{"formula": "ordered In0.5Ga0.25Al0.25N", "sg": "P3m1, no. 156", "case": "neutral aluminum-on-gallium antisite (site 1 of 2), supercell size: 48 atoms", "xc": "PBEsol", "mean outward shift of the defect site's first shell of neighbours [Å]": -0.050, "largest shift of a host atom [Å]": 0.052}
{"formula": "ordered PbS0.8Se0.2", "sg": "C2/m, no. 12", "case": "neutral vacancy on the lead sublattice (next to 4 S and 2 Se), supercell size: 30 atoms", "xc": "PBE", "mean outward shift of the defect site's first shell of neighbours [Å]": 0.137, "largest shift of a host atom [Å]": 0.199}
{"formula": "BeLiP", "sg": "P4/nmm, no. 129", "case": "neutral vacancy on the phosphorus sublattice, supercell size: 48 atoms", "xc": "PBE", "mean outward shift of the defect site's first shell of neighbours [Å]": -0.008, "largest shift of a host atom [Å]": 0.153}
{"formula": "SnSi4Ge5", "sg": "I-4m2", "case": "neutral Ge vacancy (site 1 of 3), 30-atom cell", "xc": "r2SCAN", "mean outward shift of the defect site's first shell of neighbours [Å]": -0.638, "largest shift of a host atom [Å]": 2.417}
{"formula": "MoHfN2", "sg": "P-6m2, no. 187", "case": "neutral vacancy on the hafnium sublattice, supercell size: 32 atoms", "xc": "r2SCAN", "mean outward shift of the defect site's first shell of neighbours [Å]": -0.008, "largest shift of a host atom [Å]": 0.155}
{"formula": "ordered Mg0.5Zn0.5O", "sg": "Pmn21, no. 31", "case": "neutral vacancy on the oxygen sublattice (next to 3 Mg and 1 Zn), biaxial ε∥ = +2% in (001) ({0001} in hexagonal indices), 32 atoms/cell", "xc": "PBEsol", "mean outward shift of the defect site's first shell of neighbours [Å]": -0.034, "largest shift of a host atom [Å]": 0.278}
{"formula": "B2 cobalt aluminide", "sg": "Pm-3m, no. 221", "case": "neutral vacancy on the aluminum sublattice, supercell size: 32 atoms", "xc": "PBEsol", "mean outward shift of the defect site's first shell of neighbours [Å]": -0.011, "largest shift of a host atom [Å]": 0.040}
{"formula": "NbHfC2", "sg": "Pmmn, no. 59", "case": "neutral vacancy on the niobium sublattice, supercell size: 32 atoms", "xc": "PBE", "mean outward shift of the defect site's first shell of neighbours [Å]": 0.079, "largest shift of a host atom [Å]": 0.108}